compound & symmetry & case & method & remark & result \\
\hline
amorphous InGaZnO_x (In/Ga/Zn molar ratio 1/3/2) & - & O atom (neighbours Ga at 1.87 Å (which has 4 O), Ga at 1.89 Å (6 O), In at 2.11 Å (5 O); 2.99 Å from the defect) at an O vacancy holding one H (charge -1; as H on metal; the missing O was bonded to 2 Ga and 1 Zn; nearest metals Zn at 1.9 Å, Ga at 2.0 Å, Ga at 2.7 Å, Ga at 3.2 Å and In at 3.4 Å) & LAK ΔSCF on r²SCAN geometries & not checked against measurements; a learned potential made the glass; metals trap two of the electrons, and in HSE06 such forms are almost never as stable as charge +1; without the cell's charged background, about 0.2 eV higher per unit of positive charge & ΔBE(O 1s) relative to the O mean in the defect-free film -0.14 eV \\
gas-phase electron-impact dissociative ionization Hf(NH$_2$)$_4$ + e⁻ → NH$_2$⁺ + Hf(NH$_2$)$_3$ + 2e⁻ & - & - & CCSD(T)//ωB97X-D3(BJ) & not checked against measurements & E$_{th}$ (thermochemical, 0 K) 15.67 eV \\
Na + Ta system (two neutral atoms in free space) & - & lowest electronic state found, interaction energy divided by the bare nuclear Coulomb repulsion & scalar-relativistic r²SCAN & not checked against measurements; lacks spin-orbit coupling, which matters here & screening function at an interatomic distance of 1.5 Å 0.00156; screening function at an interatomic distance of 1.6 Å 0.00114; screening function at an interatomic distance of 1.8 Å 0.000625; screening function at an interatomic distance of 2 Å 0.000339; screening function at an interatomic distance of 2.2 Å 0.000119; screening function at an interatomic distance of 2.4 Å -2.56e-05 \\
the gas-phase dissociative ionization e⁻ + Co(CO)3 → Co(CO)2⁺ + CO + 2 e⁻ & - & - & ωB97M-V//ωB97X-D3(BJ) & not checked against measurements; unsure, as CCSD(T) disagrees & E$_{th}$ (thermochemical, 0 K) 7.79 eV \\
otherwise H-covered Ge(110) & - & reaction H2S(g) → SH* + H* (dissociative adsorption) at two bonded surface atoms (bare Ge and bare Ge), 1.36 nm² cell & transition-state theory on HSE06-D3(BJ)//r²SCAN+rVV10 & r2SCAN+rVV10 missed its lab check on barriers & log10 of the number of barrier crossings per second per free site from the gas at 1 Torr, 300 °C 4.5; log10 of the number of barrier crossings per second per free site from the gas at 1 Torr, 400 °C 4.1; log10 of the number of barrier crossings per second per free site from the gas at 1 Torr, 500 °C 3.8; log10 k$_{ads}$→TS (k in s⁻¹) at 300 °C 8.7; log10 k$_{ads}$→TS (k in s⁻¹) at 400 °C 9.3; log10 k$_{ads}$→TS (k in s⁻¹) at 500 °C 9.7 \\
gas-phase ion-pair formation e⁻ + BCpCl2 → BCpCl⁺ + Cl⁻ + e⁻ & - & - & B2GP-PLYP-D3(BJ)//ωB97X-D3(BJ) & not checked against measurements & E$_{th}$ (thermochemical, 0 K) 6.50 eV \\
gas-phase CrO$_2$ fragmenting into CrO and atomic oxygen & - & - & B2GP-PLYP-D3(BJ)//ωB97X-D3(BJ) & not checked against measurements; the double hybrid and the other functionals disagree; spin-contaminated & D_0 6.05 eV \\
elementary step CHCC* + * → CH* + C2* on Mo(321) & - & - & rev-vdW-DF2 & this method missed its lab check & activation energy from the adsorbed reactant 0.76 eV \\
alpha-quartz SiO2 & P3221 & C on Si's site, charge 0 & DFT-r2SCAN & such values missed their lab check; the frozen core may make Si's shifts 10 to 20% too large & Si 2p binding energy shift relative to defect-free bulk in the initial-state approximation (single atom 2.8 Å from the defect centre) 0.31 eV; initial-state Si 2p BE shift vs. the perfect crystal (avg. of 3 atoms, 2.9 Å from defect center) 0.29 eV \\
B substitutional for Si at the C11b MoSi$_2$ (211) twin boundary & - & Γ = 1/0.85 atoms/nm² & DFT-r2SCAN & not checked against measurements & solute segregation energy to the energetically preferred site from a substitutional site in bulk MoSi$_2$ (negative if bound) -1.09 eV \\
bare ruthenium(0001) & - & reaction Ru(PhEt)(Et-chd) → Ru(PhEt)* + Et-chd* (Ru(PhEt)(Et-chd) = (1-ethyl-1,4-cyclohexadiene)(ethylbenzene)ruthenium) at a full inhibitor layer of trimethoxy(propyl)silane (bound by Si(nPr)(OMe)3 → SiC6H15O3* + ½ H2; 1.9 per nm²), supercell area 1.57 nm², p$_{gas}$ = 10 Pa & transition-state theory on rev-vdW-DF2//r²SCAN+rVV10 & not checked against measurements; a higher saddle may lie on the way; a spectator ligand has slipped on or left its metal; from a constrained structure, not a true saddle; the inhibitors move aside, over an unknown barrier; with estimated vibrations & decadic logarithm of the reverse reaction rate constant, k in s⁻¹, at 250 °C -3.1 \\
gas-phase dissociation Ge(CH2SiMe3)Cl3 → GeCl3 + CH2SiMe3 & - & - & PBE0-D3(BJ)//ωB97X-D3(BJ) & not checked against measurements & D_0 3.33 eV \\
ferroelectric Pca2_1 HfO$_2$(111) film sandwiched between Ru(0001) electrodes under short-circuit conditions & - & 6 cation planes thick, hcp Ru strained to fit the film, abrupt single-domain model, polarization counted from cubic fluorite, polarized from bottom to top, with one O vacancy just above cation plane 1 from the bottom (by its place in the cubic fluorite), on a site that is fourfold in the bulk, one per 45 Å², neutral cell & RPBE on r²SCAN+rVV10 geometries & not checked against measurements & energy of vacancy formation (uncorrected, O$_2$ reservoir at 0 K) 4.16 eV \\
wurtzite AlN & P6$_3$mc, hexagonal & Ni substituting for Al (Ni$_\text{Al}$), charge q = 0, 2S = 3, n$_{def}$ = 1×10²⁰ cm⁻³ & HSE06 (partly with r²SCAN force constants) + T-matrix and Boltzmann transport & the same calculation in r2SCAN missed its lab check; leaves out scattering by the defect's spin or reorientation & mean defect-induced phonon scattering rate at 2 THz 0.26 ns⁻¹; mean defect-induced phonon scattering rate at 3 THz 1.9 ns⁻¹; mean defect-induced phonon scattering rate at 4 THz 11 ns⁻¹; mean defect-induced phonon scattering rate at 6 THz 180 ns⁻¹; mean defect-induced phonon scattering rate at 8 THz 68 ns⁻¹; mean defect-induced phonon scattering rate at 12 THz 71 ns⁻¹ \\
a-InGaZnO$_4$ model prepared by cooling at 3 K/ps & - & Zn atom (bonded to 4 O; 2.82 Å from the defect) at an O vacancy (charge 0; the missing O was bonded to 1 In, 1 Ga and 2 Zn; nearest metals Ga at 1.7 Å, Zn at 1.7 Å, In at 2.6 Å, Zn at 2.8 Å and Ga at 3.7 Å) & DFT-r2SCAN & such values missed their lab check; a learned potential made the glass & zinc-67 quadrupolar coupling C_Q 34.2 MHz; asymmetry parameter of the nuclear quadrupole interaction 0.50 \\
Ta(NMe2)5 adsorbed on W(110), with half a layer of O in threefold hollows (2×1) & - & molecular adsorption, coverage 0.88 nm⁻² & rev-vdW-DF2 & not checked against measurements & E$_{ads}$ (negative for stable adsorption) -1.12 eV \\
α-Al2O3 & R-3c & Ge on Al's site, in its lowest form at each charge & DFT-HSE06 & not checked against measurements & Ω$_{rel}$ for q = +1 with E$_F$ at the valence-band maximum 1.7 Å3; V$_{rel}$ (q = +1, E$_F$ = CBM) 9.9 Å3; gradient of formation energy against tensile biaxial strain, (001) plane, charge +1, p-type limit (E$_F$ at VBM) 39 meV/%; ∂E$_{form}$/∂ε for [100] uniaxial loading with free lateral relaxation, tensile strain positive, charge +1, Fermi energy at the VBM 14 meV/% \\
CH$_3$C(CH$_3$)NCCH adsorbate on the Co/Si-terminated CoSi(100) facet & - & - & RPBE//rev-vdW-DF2 & the same calculation in rev-vdW-DF2 missed its lab check & adsorption energy (negative values indicate binding) -1.38 eV; formation energy relative to CH$_4$(g), NH$_3$(g) and H$_2$(g) 7.08 eV \\
ZrO2 & Pca21 & interstitial Ru & DFT-r2SCAN & the spin is unsure; a lower state may be missing; this charge state isn't settled & local magnetic moment on the Ru atom in charge state +5, within its PAW sphere 1.86 Bohr magnetons; local magnetic moment on the Ru atom in charge state +4, within its PAW sphere 1.37 Bohr magnetons; local magnetic moment on the Ru atom in charge state +3, within its PAW sphere 0.75 Bohr magnetons \\
vacant O site in amorphous In–Zn oxide (In:Zn = 1:2) & - & 8-site average, 1 In + 3 Zn around O & DFT-HSE06 & a learned potential made the glass; not checked against measurements & minimum activation energy for a single vacancy jump, charge state +2 0.61 eV \\
4H-SiC & P63mc & interstitial Ag, net spin 1 μB at charge +2 and 0 μB at charge +1, in a metastable form at charge +1 & DFT-r2SCAN & such energies were too low in their lab check & vertical emission energy for radiative electron capture at charge state +2 2.04 eV; vertical defect-to-conduction-band transition energy, initial charge +1 2.57 eV; vertical optical transition energy for hole ionization at q = +2 0.57 eV \\
polar orthorhombic (Pca21) HfO2 with uncompensated vacancies on 1.56% of the O sites & - & stress-free, Hf32O63 cell & DFT-HSE06 & not checked against measurements & mean static relative permittivity at constant strain 20.8; ⟨ε$_∞$⟩ 4.56; ε$_{11}$^S (static, a = long axis) 18.5; static relative permittivity ε$_r$ along the b axis at constant strain 22.6; clamped static relative permittivity along the polar axis c 21.4 \\
Si$_4$O$_5$N$_2$/Si(001) interface with a nearby oxygen vacancy & - & 4.7 Å into the amorphous Si4O5N2 from interface 1, total charge 0, reaction: among the atoms of Si-Si + H2O, a step that breaks O-H and forms Si-H & DFT-r2SCAN & one path at one site in one model; a more direct path may be much lower; may include a change elsewhere in the stack; only H's modes are counted, with one too many at the saddle; not checked against measurements & zero-point energy correction to the forward activation energy, with hydrogen -0.033 eV; zero-point energy of the transition state minus that of the reactant state, with deuterium -0.024 eV; ZPE correction to the reverse activation energy (H) 0.038 eV; ZPE(transition state) − ZPE(final state) for deuterium 0.027 eV; ZPE correction to the reaction energy (H) -0.071 eV; zero-point energy contribution to ΔE of reaction, with deuterium -0.050 eV \\
monoclinic HfO$_2$ & P2$_1$/c, monoclinic & interstitial Ta atom (Ta$_\text{i}$), μ$_{tot}$(q = +1) = 0 μB, μ$_{tot}$(q = 0) = 1 μB & DD-r²SCAN & a lower electronic state was found; the carrier changes its orbital on the way; from an extrapolated curve; such barriers missed their lab check, and real ones can be far lower & classical electron-capture energy barrier from the crossing of the configuration-coordinate curves, initial charge +1 0.00 eV \\